Crystal  Space group  Method  Result
Y2Ni3PtP4  P-4m2  DFT-r2SCAN  Y 4d contribution to N(E_F) in states per eV per Y atom 0.31; Ni 3d contribution to N(E_F) in states per eV per Ni atom 0.43; Pt 5d contribution to N(E_F) in states per eV per Pt atom 0.34; P 3p contribution to N(E_F) in states per eV per P atom 0.23
MnAsS  P21/c  DFT-r2SCAN  Mn 3d contribution to N(E_F) in states per eV per Mn atom 0.28; As 4s contribution to N(E_F) in states per eV per As atom 0.012; As 4p contribution to N(E_F) in states per eV per As atom 0.46; S 3p contribution to N(E_F) in states per eV per S atom 0.12